Crystal & Symmetry & Method & Atomic volume [A^3/atom] \\
\hline
Sr$_{6}$Ru$_{2}$ZnO$_{12}$ & C2/m & GGA-PBEsol & 13.5 \\